Calculated properties

According to r2SCAN+rVV10, SnCaN₂ (space group R3̄m) has an electron DOS mass of 0.21 m_e, an effective electron mass m$_{n}$* in the direction of lowest mass of 0.20 m_e, a largest principal value of the conduction-band effective mass tensor of 0.23 m_e, an energy of the next band above the CBM at the same k-point, relative to the CBM of 2.30 eV, a valence-band DOS effective mass of 2.81 m_e and an effective hole mass m$_{h}$* along the direction of smallest mass of 0.62 m_e.